First-principles data

We ran r²SCAN on Re diffusion via vacancies in HfB2 (space group No. 191) (on Hf's site, paired with a vacancy of Hf) and found that its Bader charge of Re (at the transition state) is 0.21 e, its magnetic moment of Re (at the transition state) is 0 μB, its relaxation volume (at the transition state) is -0.2 Å³, its shortest Re-B distance (at the transition state) is 2.32 Å and its shortest Re-Hf distance (at the transition state) is 2.60 Å.

When Re adatom on free-standing O-doped 1H-WS2 monolayer (one upper-face S replaced by O) (where it lands from above) is calculated with r2SCAN+rVV10, the Bader charge of Re is 0.78 e, the Hirshfeld moment of Re is 2.10 μB, the net spin moment is 3 μB, the shortest Re-O distance is 1.89 Å, the shortest Re-S distance is 2.37 Å and the shortest Re-W distance is 2.50 Å.